DFT (r2SCAN) gives monoclinic UPb2Na3S6 (C2/m, monoclinic) a zz component of the Pb electric-field-gradient tensor in its principal axis system of 1.75 ×10²¹ V/m² and an EFG asymmetry parameter η at the Pb site of 0.64.
r2SCAN+rVV10 gives monoclinic Bi2La4AsP (P2/m, monoclinic) a solar absorptance α_s (opaque) of 63 %, a visible transmittance T_vis at a film thickness of 10 nm of 45 %, a spectral width of the indefinite-permittivity range of 0.00 eV and a mean interband ε″ (800–2500 nm) of 11.
r2SCAN shifted to the HSE06 gap gives tetragonal AuCuRb2H6 (I4/mmm, tetragonal) a long-wavelength limit of the optical refractive index n_∞ of 2.23, a clamped-ion dielectric permittivity ε(∞) of 4.97, a refractive index at a wavelength of 589 nm of 2.57, an optical anisotropy Δn in the long-wavelength limit of 0.497, a Δn at 589 nm of 0.859 and a direct absorption edge (α = 1 μm⁻¹) of 2.58 eV.
DFT (r2SCAN) predicts that LaCu2GeN (Cmcm) has a bare conduction-electron plasma energy E_p of 4.55 eV, a smallest eigenvalue of the unscreened plasma frequency tensor of 3.98 eV, a lowest-energy plasmon of 14.48 eV, a LSPR quality factor −ε′/ε″ (λ = 633 nm) of 0.17, a solar absorptance α_s (opaque) of 47 % and a visible transmittance T_vis at a film thickness of 10 nm of 49 %.
r2SCAN+rVV10 predicts that triclinic C10H18O4Sn2 (P-1, triclinic) has a C 2p PDOS per atom integrated over occupied states of 3.0, a VBM-referenced center of mass of the occupied C 2p partial DOS of -4.43 eV, an O 2p PDOS per atom integrated over occupied states of 4.7 and a VBM-referenced center of mass of the occupied O 2p partial DOS of -4.45 eV.
DFT (r2SCAN) predicts that the 193Ir nuclear gamma resonance (NGR) spectrum of tetragonal Sn6Ir4Sc (I-42m, tetragonal) has a δ(Ir) relative to metallic Ir of -0.68 mm/s.
DFT (r2SCAN) predicts that monoclinic RhBa4Sb (C2/c, monoclinic) has a free-carrier plasma frequency of 1.56 eV, a √⟨v_F²⟩ of 2.51 ×10⁵ m/s, an interconnect figure of merit ρλ of 57.7 ×10⁻¹⁶ Ω m², a minimum plasma energy ħω_p of 1.22 eV, a largest principal plasma frequency of 2.06 eV and a best-axis ρλ of 39.7 ×10⁻¹⁶ Ω m².
DFT (r2SCAN) predicts that NbIrZn (P-62m) (remark: metallic, and in good metals electrons carry most of the heat) has a B/G of 2.90, a longitudinal wave velocity of 5.02 km s⁻¹, a shear sound velocity of 2.44 km s⁻¹, an average sound velocity of 2.74 km s⁻¹, a T_D of 330 K and a minimum lattice thermal conductivity of 0.90 W/mK.